Calculated properties

Calculations on K6Na2MnW6O24·12H2O in R-3m with r2SCAN+U+rVV10 (remark: the magnetic order is undecided) yield a net spin moment of 0.0 μ_B/atom.
Calculations on tetragonal MgCdZn₂Te₄ in I4̄2m, No. 121 with r2SCAN+rVV10 yield a net spin moment of 0.0 μ_B/atom.